Calculations on Sc2AsSbO8 (Cmmm) with HSE06 yield a computed band gap E_g of 3.00 eV.

Calculations on Mo1 Nb2 V3 (R-3m) (-3% biaxial strain in the (0001) plane) with r2SCAN+SOC yield a computed band gap E_g of 0.00 eV.

With HSE06, we obtain for Hf2 Ni3 V1 (R-3m) a computed band gap E_g of 0.00 eV.

With SCAN0, we obtain for kesterite Cu₂HgSnSe₄ a computed band gap E_g of 0.90 eV. As measured, Cu2HgSnSe4 (tetragonal, I-42m) has a band gap of 0.17 eV.

With HISS, we obtain for LaSi₂ (lanthanum disilicide) (I4₁/amd) (on the lattice of CmSi2) a computed band gap E_g of 0.00 eV. Experiment gives unstrained LaSi2 (tetragonal, I41/amd) a band gap of 0 eV (a metal, no gap).

With LDA, we obtain for C3H5NSe2 (P-1) a computed band gap E_g of 2.41 eV.

Calculations on ordered Mg₀.₅Zn₀.₅O (R3m) with evGW@r2SCAN yield a computed band gap E_g of 4.36 eV. As measured, Mg0.5Zn0.5O (alloy) has a band gap of 4.5 eV (film, metastable solid solution).

With r²SCAN, we obtain for Ce1 Cs2 I6 (Fm-3m) a computed band gap E_g of 0.91 eV.

With PBEsol, we obtain for Y2Pt5Si2 (P4/mmm) a computed band gap E_g of 0.00 eV.

With MN12-SX, we obtain for Mg2 Pb1 Te4 Zn1 (Pm) a computed band gap E_g of 1.16 eV.

With LDA, we obtain for As1 B7 N3 P3 (Imm2) (+2.4% uniaxial strain along [001]) a computed band gap E_g of 0.44 eV.

With PBEsol, we obtain for MgMn7S4Se4 (P3m1) (on the lattice of MgZn7S4Se4) a computed band gap E_g of 0.00 eV.

With HSEsol, we obtain for wolframite indium orthotantalate a computed band gap E_g of 5.15 eV.

With HSE06, we obtain for As2 Ni5 Sn1 (Immm) a computed band gap E_g of 0.00 eV.

With HSE12, we obtain for Pb2HgZn2Te5 (R3m) (on the lattice of Cd2HgZn2Te5) a computed band gap E_g of 0.74 eV.

Calculations on ordered Sn₀.₅Ge₀.₅Se₀.₅Te₀.₅ (R3m) (+1% biaxial strain in the (10-10) plane) with LDA yield a computed band gap E_g of 0.29 eV.